Fr2PCl5 [I4mm, #107] by r2SCAN+rVV10 -> electron effective mass 1.00 m₀
LiGeF5 [C2/c] by r2SCAN meta-GGA -> electron effective mass 0.84 m₀
C4H18B10N2 [C2/c, #15] by r2SCAN+rVV10 -> electron effective mass 12.00 m₀
C5H4N4O [C2/c] by r2SCAN+rVV10 -> electron effective mass 2.50 m₀
potassium silver yttrium bromide (KAgYBr6) [C2, #5] by r2SCAN+rVV10 -> electron effective mass 7.00 m₀
Tl2PbGeCl6 [C2/m, #12] by r2SCAN+rVV10 -> electron effective mass 0.44 m₀
thallium silver manganese iodide (TlAgMnI4) [I-4, #82] by r2SCAN+U+rVV10 -> electron effective mass 1.20 m₀
C11H11NO2 [P2_1/m, #11] by r2SCAN+rVV10 -> electron effective mass 4.70 m₀
rucklidgeite (PbBi2Te4) [R-3m] by r2SCAN+rVV10 -> electron effective mass 0.20 m₀
sodium lithium titanium chloride (NaLi2TiCl6) [P1, #1] by r2SCAN+U -> electron effective mass 15.00 m₀
copper vanadium fluoride (CuVF6) [P-1, #2] by r2SCAN meta-GGA -> electron effective mass 3.50 m₀
Sb(SH)S [Pnma] by r2SCAN+rVV10 -> electron effective mass 0.39 m₀
SrAl2Cm2O7 [I4/mmm, #139] by r2SCAN meta-GGA -> electron effective mass 1.60 m₀
SrYSi4N7 [P6_3mc, #186] by r2SCAN meta-GGA -> electron effective mass 0.49 m₀
C13H13AgN2O2S [P-1] by r2SCAN+rVV10 -> electron effective mass 4.70 m₀
C8H7CuO2S [Pc] by r2SCAN+rVV10 -> electron effective mass 1.20 m₀
Co3Mn3Ti2O16 [Cm] by r2SCAN+U -> electron effective mass 19.00 m₀
Sr2MgTe3 [Pnma] by r2SCAN+rVV10 -> electron effective mass 0.42 m₀
CrNbVO6 [P42nm] by r2SCAN+U -> electron effective mass 1.60 m₀
calcium manganese oxide (Ca2Mn3O8) [C2/m, #12] by r2SCAN+U -> electron effective mass 2.00 m₀
RbBe2P3O10 [C2/c, #15] by r2SCAN meta-GGA -> electron effective mass 0.55 m₀
LaMnSbO6 [P312, #149] by r2SCAN+U -> electron effective mass 7.80 m₀
Ba2OsN4 [P21/m] by r2SCAN meta-GGA -> electron effective mass 1.40 m₀
potassium uranium tin selenide (K3USn2Se6) [C2/m, #12] by r2SCAN+rVV10 -> electron effective mass 9.40 m₀